{"compound": "CHC(O)CC(O)O(ads) → CHC(O)CCO(ads) + O(ads) on the Ir(100) surface", "method": "harmonic transition-state theory on r2SCAN+rVV10//rev-vdW-DF2", "remark": "the same calculation in rev-vdW-DF2 missed its lab check on barriers", "decadic logarithm of the forward rate coefficient in s⁻¹ at 200 °C": 6.4, "decadic logarithm of the forward rate coefficient in s⁻¹ at 300 °C": 7.6, "decadic logarithm of the forward rate coefficient in s⁻¹ at 400 °C": 8.4, "log10 of the backward rate constant in site⁻¹ s⁻¹ at 300 °C and unit coverages": 10.3}
{"compound": "elementary step *CH3CH2OH → *CH2CH2OH + *H on Ru(0001) in the presence of 1.9 adsorbed MeCp per nm²", "system": "in-plane cell area 1.59 nm²", "method": "harmonic transition-state theory on rev-vdW-DF2", "remark": "this method missed its lab check on clean surfaces' barriers", "decadic logarithm of the forward rate coefficient in s⁻¹ at 200 °C": 3.9, "decadic logarithm of the forward rate coefficient in s⁻¹ at 300 °C": 5.3, "decadic logarithm of the forward rate coefficient in s⁻¹ at 400 °C": 6.4, "log10 of the backward rate constant in site⁻¹ s⁻¹ at 300 °C and unit coverages": 3.8}